Calculated properties

| compound | system | method | remark | result |
|---|---|---|---|---|
| interstitial O in amorphous In-Ga oxide (In:Ga = 3:1) | at a site where it rests at charge 0 as a peroxide ion, with O bonded to Ga at 1.96 Å, In at 2.20 Å, and O bonded to Ga at 1.88 Å, In at 2.56 Å, Fermi level at the conduction band minimum, against ½O2 | HISS | a learned potential made the glass; not checked against measurements, and a related check on crystals missed; one site in one model | formation energy of the defect in the 0 charge state 0.82 eV; formation energy of the defect in the -2 charge state -1.52 eV |
| a-InGaZnO (In:Ga:Zn = 5:1:3) with one O atom replaced by Cl | mean over sites, Fermi level at the conduction band minimum, against ½Cl2 and ½O2 | r2SCAN | a learned potential made the glass; not checked against measurements; some sites trap no further electrons | formation energy of the defect in the +1 charge state 1.14 eV |
| adsorbed CNH on Si–Ti-terminated C54-TiSi2(131) (lattice constants ordered a < b < c) | - | optB88-vdW//rev-vdW-DF2 | the same calculation in rev-vdW-DF2 missed its lab check | formation energy w.r.t. CH4(g) + NH3(g) + H2(g) 1.15 eV |
| substitutional F at the O site in low-density amorphous InGaZnO4 (ρ = 5.53 g/cm³) | at an O site originally bonded to In at 2.13 Å, In at 2.16 Å, In at 2.22 Å, In at 2.34 Å, Fermi level at the conduction band minimum, against ½F2 and ½O2 | r2SCAN | a learned potential made the glass; not checked against measurements; one site in one model; the ion has left its site, so it's more like an interstitial near a neutral vacancy; includes a lasting rearrangement of the glass | formation energy of the defect in the -1 charge state -0.26 eV |
| a-InGaZnO (In:Ga:Zn = 1:1:4) with one O atom replaced by Cl | at an O site originally bonded to Zn at 1.97 Å, Zn at 1.97 Å, In at 2.08 Å, In at 2.48 Å, Fermi level at the conduction band minimum, against ½Cl2 and ½O2 | HSE06 | a learned potential made the glass; not checked against measurements; one site in one model; includes a lasting rearrangement of the glass | formation energy of the defect in the +1 charge state 1.10 eV; formation energy of the defect in the -1 charge state 3.16 eV |
| CHCCH adsorbed on the Ir (111) facet | - | rev-vdW-DF2 | this method missed its lab check | formation energy referenced to gas-phase CH4 and H2 3.01 eV |
| incorporated water (one molecule, as H2O or two hydroxyls) in amorphous In-Ga-Zn-O with [In]:[Ga]:[Zn] = 3:2:1 | at a site beside a void where it rests at charge 0 as two hydroxyls, with O bonded to Ga at 1.96 Å, In at 2.11 Å, and O bonded to Ga at 2.01 Å, Zn at 2.15 Å, In at 2.28 Å, Fermi level at the conduction band minimum, against water vapour | HSE06 | a learned potential made the glass; not checked against measurements, and a related check on crystals missed; without dispersion; one site in one model | formation energy of the defect in the 0 charge state -1.20 eV |
| F_i in a-In-Ga-Zn-O (In:Ga:Zn = 3:1:2) | at a site where it rests at charge -1 as a fluoride ion, with F bonded to Ga at 1.83 Å, In at 2.24 Å, Fermi level at the conduction band minimum, against ½F2 | HSE06 (relaxed in HSE06) | a learned potential made the glass; not checked against measurements; one site in one model | formation energy of the defect in the -1 charge state -2.88 eV |
| F on O's site in amorphous In-Ga oxide (In:Ga = 1:2) | mean over 5 sites with 2 In + 1 Ga around the defect's anion, Fermi level at the conduction band minimum, against ½F2 and ½O2 | HSE06 | a learned potential made the glass; not checked against measurements; some sites trap no further electrons; some of its traps are shallow in r2SCAN, and may ionise in a larger cell | formation energy of the defect in the -1 charge state 0.41 eV |
| a-InGaZnO (In:Ga:Zn = 3:1:1) with one O atom replaced by F | at an O site originally bonded to Zn at 2.00 Å, Zn at 2.06 Å, In at 2.12 Å, In at 2.21 Å, Fermi level at the conduction band minimum, against ½F2 and ½O2 | HSE06 | a learned potential made the glass; not checked against measurements; one site in one model; in a larger cell the conduction band may take its electrons | formation energy of the defect in the -1 charge state 0.62 eV |
| N on O's site in amorphous In-Ga oxide (In:Ga = 1:5) | at an O site originally bonded to Ga at 1.87 Å, Ga at 1.91 Å, Ga at 1.92 Å, Fermi level at the conduction band minimum, against ½N2 and ½O2 | HSE06 (relaxed in HSE06) | a learned potential made the glass; not checked against measurements, and a related check on crystals missed; one site in one model | formation energy of the defect in the +1 charge state 5.04 eV; formation energy of the defect in the 0 charge state 4.24 eV; formation energy of the defect in the -1 charge state 3.58 eV |
| peroxide defect formed by hole self-trapping (charge state +2) in amorphous In-Ga-Zn-O (In:Ga:Zn = 1:3:2) | on atoms within a few Å of an O site at the top of the valence band, originally bonded to Zn at 1.93 Å, Zn at 2.07 Å, In at 2.09 Å, Zn at 2.14 Å, Fermi level at the conduction band minimum, against the perfect film | r2SCAN | a learned potential made the glass; not checked against measurements, and a related check on crystals missed; one site in one model; the holes would rather be in the valence band | formation energy of the defect in the +2 charge state 3.92 eV |
| SiC adsorbed at the Al-terminated γ-TiAl(110) surface | - | rev-vdW-DF2 | this method missed its lab check | formation energy w.r.t. CH4(g) + SiH4(g) + H2(g) 0.47 eV |
| single hydrogen atom at an oxygen vacancy site in amorphous In-Ga-Zn oxide, cation ratio In:Ga:Zn = 1:2:1 | mean over sites, Fermi level at the conduction band minimum, against ½O2 and ½H2 | r2SCAN | a learned potential made the glass; not checked against measurements | formation energy of the defect in the +1 charge state 3.19 eV |
| BI2 adsorbed on B-precovered Mo(110) with 23.2 B atoms per nm² | 1.12 nm² cell | optB88-vdW//rev-vdW-DF2 | the same calculation in rev-vdW-DF2 missed its lab check on clean surfaces | formation energy w.r.t. HI(g) + BH3(g) + H2(g) -2.78 eV |
| atomic Sc adsorbed on Sc/Si-terminated ScSi(010) (axes c < a < b) | - | RPBE//rev-vdW-DF2 | the same calculation in rev-vdW-DF2 missed its lab check; the program warned about an electronic state | formation energy relative to Sc(s) 1.39 eV |
| Hf(NH)I3 adsorbed on Hf/N-terminated HfN(100) | - | r²SCAN+rVV10//rev-vdW-DF2 | the same calculation in rev-vdW-DF2 missed its lab check; the program warned about an electronic state | energy of formation from Hf(s), HI(g), NH3(g) and H2(g) -10.02 eV |
| interstitial O in amorphous In-Ga-Zn oxide (In:Ga:Zn = 2:1:3) | at a site where it rests at charge 0 as a peroxide ion, with O bonded to In at 2.09 Å, In at 2.19 Å, and O bonded to In at 2.20 Å, Zn at 2.24 Å, Fermi level at the conduction band minimum, against ½O2 | HISS | a learned potential made the glass; not checked against measurements, and a related check on crystals missed; a single hole may be bound too weakly; one site in one model | formation energy of the defect in the -1 charge state -0.39 eV |
| CH2OH adsorbed on Rh(111) precovered with 3.0 CH2CHCH2 per nm² | 1.01 nm² cell | RPBE//rev-vdW-DF2 | the same calculation in rev-vdW-DF2 missed its lab check on clean surfaces | formation energy w.r.t. CH4(g) + H2O(g) + H2(g) 2.28 eV; adsorption energy relative to that on the clean surface (positive = destabilized) 0.54 eV |
| H_i close to the Si(111)–SiO2 boundary | 9.0 Å into the Si from interface 2, bonded to 2 Si at charge +1, bonded to 1 Si at charge -1, Fermi level at the VBM of Si, against H2 molecules | HISS | one site in one model; not checked against measurements | formation energy, charge state +1 0.70 eV; formation energy, charge state 0 1.94 eV; formation energy, charge state -1 2.86 eV |
| SiHI surface species on an WSi2(112) slab (tetragonal, Si-terminated) | - | optB88-vdW//rev-vdW-DF2 | the same calculation in rev-vdW-DF2 missed its lab check | formation energy w.r.t. SiH4(g) + HI(g) + H2(g) -1.59 eV |
| Rh(cyclo[CCHCHCHCH])(CO)2 adsorbed on Al/Rh-terminated RhAl(110) | - | optB88-vdW//rev-vdW-DF2 | the same calculation in rev-vdW-DF2 missed its lab check | energy of formation from Rh(s), CH4(g), H2O(g) and H2(g) 7.83 eV |
| interstitial H near the interface of amorphous HfO2 on amorphous InGa3Zn2O8 | 6.3 Å into the amorphous InGa3Zn2O8 from interface 1, bonded to 1 O at charge +1, bonded to 1 Ga + 1 Zn at charge -1, Fermi level at the VBM of amorphous InGa3Zn2O8, against H2 molecules | r2SCAN | one site in one model; not checked against measurements | formation energy, charge state -1 2.85 eV |
| an interstitial N2 molecule in amorphous In-Zn oxide (In:Zn = 1:3) | at a site beside a void where it rests at charge 0 as an N2 molecule, with N bonded to no metal, and N bonded to no metal, Fermi level at the conduction band minimum, against N2 gas | r2SCAN | a learned potential made the glass; not checked against measurements; without dispersion; one site in one model | formation energy of the defect in the 0 charge state 1.53 eV |
| molecule of O2 occupying an interstice in an amorphous oxide of In and Ga in the atomic ratio 1:1 | at a site beside a void where it rests at charge 0 as a triplet O2 molecule, with O bonded to no metal, and O bonded to no metal, Fermi level at the conduction band minimum, against O2 gas | r2SCAN | a learned potential made the glass; not checked against measurements, and a related check on crystals missed; without dispersion; one site in one model; includes a lasting rearrangement of the glass | formation energy of the defect in the -2 charge state -0.60 eV |
| BN* on the Ni-terminated δ-Ni2Si(100) surface (axes b < a < c) | - | optB88-vdW//rev-vdW-DF2 | the same calculation in rev-vdW-DF2 missed its lab check | formation energy w.r.t. BH3(g) + NH3(g) + H2(g) -0.61 eV |
| O_i in a-In-Ga-Zn-O (In:Ga:Zn = 4:1:1) | at a site where it rests at charge 0 as a peroxide ion, with O bonded to In at 2.15 Å, In at 2.37 Å, and O bonded to In at 2.15 Å, In at 2.28 Å, In at 2.38 Å, Fermi level at the conduction band minimum, against ½O2 | DD-PBE0 | a learned potential made the glass; not checked against measurements, and a related check on crystals missed; one site in one model | formation energy of the defect in the 0 charge state 0.82 eV; formation energy of the defect in the -2 charge state -0.67 eV |
| Co(C2H4)Cl adsorbed on the Co (0001) facet | - | RPBE//rev-vdW-DF2 | the same calculation in rev-vdW-DF2 missed its lab check | energy of formation from Co(s), CH4(g), HCl(g) and H2(g) 1.96 eV |
| MoCl2* on the Si-terminated hexagonal MoSi2(10-11) surface | - | r²SCAN+rVV10//rev-vdW-DF2 | the same calculation in rev-vdW-DF2 missed its lab check; a bond is so stretched that an adsorbate may be little more than its pieces; some starts fell apart, so it may be short-lived | ΔEf (vs. Mo(s), HCl(g), H2(g)) -2.32 eV |
| a-InGaZnO (In:Ga:Zn = 4:2:3) with one O atom replaced by N | at an O site originally bonded to Zn at 1.90 Å, In at 2.05 Å, In at 2.19 Å, Fermi level at the conduction band minimum, against ½N2 and ½O2 | DD-PBE0 | a learned potential made the glass; not checked against measurements, and a related check on crystals missed; a single hole may be bound too weakly; one site in one model; may include the glass's own relaxation | formation energy of the defect in the 0 charge state 4.57 eV |
| Al/Ni-terminated NiAl(110) with adsorbed B2 | - | rev-vdW-DF2 | this method missed its lab check; the surface itself rearranges | formation energy referenced to gas-phase BH3 and H2 -0.77 eV |
| F interstitial defect in amorphous Ga2O3 | at a site where it rests at charge -1 as a fluoride ion, with F bonded to Ga at 2.00 Å, Ga at 2.14 Å, Fermi level at the conduction band minimum, against ½F2 | HSE06 | a learned potential made the glass; not checked against measurements; one site in one model | formation energy of the defect in the -1 charge state -4.00 eV |